## Ba<sub>2</sub>Zr<sub>2</sub>Pt<sub>3</sub>O<sub>8</sub> (space group I4/mmm, No. 139), on the lattice of Ba2Zr2Ni3O8
LDA results
electronic DOS in a window of about ±0.4 eV centered on the Fermi energy: 0.426 states/eV per atom

## AuCu5Sn6 (space group P-3m1), +3% biaxial strain in the (10-10) plane
PBEsol results
electronic DOS in a window of about ±0.4 eV centered on the Fermi energy: 0.345 states/eV per atom
E(ε) − E(0): 12.69 meV atom⁻¹
average in-plane normal stress (+ tensile, − compressive): 3.725 GPa